DFT results

r2SCAN gives La2Cu3AuAs4 in P-4m2 a σ_abs/V for a small spherical nanoparticle in water at λ = 400–700 nm of 14 μm²/μm³ and a σ_abs/V for a small spherical nanoparticle in water at λ = 700–1350 nm of 5.6 μm²/μm³. r2SCAN gives CaPt3Si2 in C2/m, no. 12 a σ_abs/V for a small spherical nanoparticle in water at λ = 400–700 nm of 20 μm²/μm³ and a σ_abs/V for a small spherical nanoparticle in water at λ = 700–1350 nm of 5.1 μm²/μm³. r2SCAN predicts that Zr6In5Sn in Immm, no. 71 has a σ_abs/V for a small spherical nanoparticle in water at λ = 400–700 nm of 14 μm²/μm³ and a σ_abs/V for a small spherical nanoparticle in water at λ = 700–1350 nm of 6.5 μm²/μm³. r2SCAN predicts that CeScSi in I4/mmm, no. 139 has a σ_abs/V for a small spherical nanoparticle in water at λ = 400–700 nm of 16 μm²/μm³ and a σ_abs/V for a small spherical nanoparticle in water at λ = 700–1350 nm of 4.9 μm²/μm³. r2SCAN gives Fe4NiGe2 in R-3m, no. 166 a σ_abs/V for a small spherical nanoparticle in water at λ = 400–700 nm of 17 μm²/μm³ and a σ_abs/V for a small spherical nanoparticle in water at λ = 700–1350 nm of 5.5 μm²/μm³. r2SCAN gives NaInGe in F-43m a σ_abs/V for a small spherical nanoparticle in water at λ = 400–700 nm of 7.4 μm²/μm³ and a σ_abs/V for a small spherical nanoparticle in water at λ = 700–1350 nm of 4.1 μm²/μm³. r2SCAN gives SrPd3Si2 in P6/mmm, no. 191 a σ_abs/V for a small spherical nanoparticle in water at λ = 400–700 nm of 24 μm²/μm³ and a σ_abs/V for a small spherical nanoparticle in water at λ = 700–1350 nm of 8.4 μm²/μm³. r2SCAN predicts that Ni4IrZn3 in Pmma, no. 51 has a σ_abs/V for a small spherical nanoparticle in water at λ = 400–700 nm of 16 μm²/μm³ and a σ_abs/V for a small spherical nanoparticle in water at λ = 700–1350 nm of 3.4 μm²/μm³. r2SCAN+rVV10 predicts that BaLaPdSe3 in Cmcm, no. 63 has a σ_abs/V for a small spherical nanoparticle in water at λ = 400–700 nm of 4.3 μm²/μm³ and a σ_abs/V for a small spherical nanoparticle in water at λ = 700–1350 nm of 7.9 μm²/μm³. r2SCAN predicts that NiIr4 in R-3m has a σ_abs/V for a small spherical nanoparticle in water at λ = 400–700 nm of 7.9 μm²/μm³ and a σ_abs/V for a small spherical nanoparticle in water at λ = 700–1350 nm of 1.8 μm²/μm³. r2SCAN gives ScCo4Zn8 in I4/mmm a σ_abs/V for a small spherical nanoparticle in water at λ = 400–700 nm of 15 μm²/μm³ and a σ_abs/V for a small spherical nanoparticle in water at λ = 700–1350 nm of 5.7 μm²/μm³. r2SCAN predicts that VW2Al in P42/mmc has a σ_abs/V for a small spherical nanoparticle in water at λ = 400–700 nm of 9.5 μm²/μm³ and a σ_abs/V for a small spherical nanoparticle in water at λ = 700–1350 nm of 3.3 μm²/μm³. r2SCAN gives La3Cu2Au3 in Cmcm, no. 63 a σ_abs/V for a small spherical nanoparticle in water at λ = 400–700 nm of 26 μm²/μm³ and a σ_abs/V for a small spherical nanoparticle in water at λ = 700–1350 nm of 4.8 μm²/μm³. r2SCAN+rVV10 predicts that HfSnSe4 in C2/m has a σ_abs/V for a small spherical nanoparticle in water at λ = 400–700 nm of 9.1 μm²/μm³ and a σ_abs/V for a small spherical nanoparticle in water at λ = 700–1350 nm of 2.2 μm²/μm³. r2SCAN gives Y2Ge in Cmcm, no. 63 a σ_abs/V for a small spherical nanoparticle in water at λ = 400–700 nm of 16 μm²/μm³ and a σ_abs/V for a small spherical nanoparticle in water at λ = 700–1350 nm of 5.9 μm²/μm³. r2SCAN predicts that Ru3GaAl2 in Cmmm, no. 65 has a σ_abs/V for a small spherical nanoparticle in water at λ = 400–700 nm of 26 μm²/μm³ and a σ_abs/V for a small spherical nanoparticle in water at λ = 700–1350 nm of 3.0 μm²/μm³. r2SCAN gives La2PdSn3 in Cm, no. 8 a σ_abs/V for a small spherical nanoparticle in water at λ = 400–700 nm of 16 μm²/μm³ and a σ_abs/V for a small spherical nanoparticle in water at λ = 700–1350 nm of 5.0 μm²/μm³. r2SCAN predicts that Ca2Ni2Si in C2/c, no. 15 has a σ_abs/V for a small spherical nanoparticle in water at λ = 400–700 nm of 23 μm²/μm³ and a σ_abs/V for a small spherical nanoparticle in water at λ = 700–1350 nm of 4.3 μm²/μm³. r2SCAN predicts that BaPt4Ge in C2/m, no. 12 has a σ_abs/V for a small spherical nanoparticle in water at λ = 400–700 nm of 16 μm²/μm³ and a σ_abs/V for a small spherical nanoparticle in water at λ = 700–1350 nm of 4.6 μm²/μm³. r2SCAN+rVV10 gives rhombohedral elemental bismuth a σ_abs/V for a small spherical nanoparticle in water at λ = 400–700 nm of 6.8 μm²/μm³ and a σ_abs/V for a small spherical nanoparticle in water at λ = 700–1350 nm of 2.0 μm²/μm³. r2SCAN predicts that Mg5Pt4Ga in P4/mmm, no. 123 has a σ_abs/V for a small spherical nanoparticle in water at λ = 400–700 nm of 18 μm²/μm³ and a σ_abs/V for a small spherical nanoparticle in water at λ = 700–1350 nm of 2.5 μm²/μm³. r2SCAN predicts that La2Rh4Sn3Sb in P-4m2, no. 115 has a σ_abs/V for a small spherical nanoparticle in water at λ = 400–700 nm of 21 μm²/μm³ and a σ_abs/V for a small spherical nanoparticle in water at λ = 700–1350 nm of 7.1 μm²/μm³. r2SCAN gives La2Cu3Ga5 in P-4m2, no. 115 a σ_abs/V for a small spherical nanoparticle in water at λ = 400–700 nm of 17 μm²/μm³ and a σ_abs/V for a small spherical nanoparticle in water at λ = 700–1350 nm of 6.8 μm²/μm³. r2SCAN gives coldwellite (Pd3Ag2S) a σ_abs/V for a small spherical nanoparticle in water at λ = 400–700 nm of 16 μm²/μm³ and a σ_abs/V for a small spherical nanoparticle in water at λ = 700–1350 nm of 6.5 μm²/μm³. r2SCAN gives Ni (nickel) in I4/mmm, no. 139 a σ_abs/V for a small spherical nanoparticle in water at λ = 400–700 nm of 14 μm²/μm³ and a σ_abs/V for a small spherical nanoparticle in water at λ = 700–1350 nm of 3.5 μm²/μm³. r2SCAN predicts that NaAuIn2 in Cmcm, no. 63 has a σ_abs/V for a small spherical nanoparticle in water at λ = 400–700 nm of 16 μm²/μm³ and a σ_abs/V for a small spherical nanoparticle in water at λ = 700–1350 nm of 4.6 μm²/μm³. r2SCAN predicts that Ca2MgAl2 in Immm has a σ_abs/V for a small spherical nanoparticle in water at λ = 400–700 nm of 25 μm²/μm³ and a σ_abs/V for a small spherical nanoparticle in water at λ = 700–1350 nm of 4.1 μm²/μm³. r2SCAN predicts that HfZn2 in P63/mmc has a σ_abs/V for a small spherical nanoparticle in water at λ = 400–700 nm of 16 μm²/μm³ and a σ_abs/V for a small spherical nanoparticle in water at λ = 700–1350 nm of 5.6 μm²/μm³. r2SCAN gives Y3Ir2Si4 in C2/m, no. 12 a σ_abs/V for a small spherical nanoparticle in water at λ = 400–700 nm of 14 μm²/μm³ and a σ_abs/V for a small spherical nanoparticle in water at λ = 700–1350 nm of 6.1 μm²/μm³. r2SCAN predicts that La2PdSi in P21/m has a σ_abs/V for a small spherical nanoparticle in water at λ = 400–700 nm of 18 μm²/μm³ and a σ_abs/V for a small spherical nanoparticle in water at λ = 700–1350 nm of 6.3 μm²/μm³. r2SCAN gives Mg3RhIn3 in P63/mmc, no. 194 a σ_abs/V for a small spherical nanoparticle in water at λ = 400–700 nm of 13 μm²/μm³ and a σ_abs/V for a small spherical nanoparticle in water at λ = 700–1350 nm of 3.7 μm²/μm³. r2SCAN gives Heusler Cu2ZrAl a σ_abs/V for a small spherical nanoparticle in water at λ = 400–700 nm of 15 μm²/μm³ and a σ_abs/V for a small spherical nanoparticle in water at λ = 700–1350 nm of 7.4 μm²/μm³.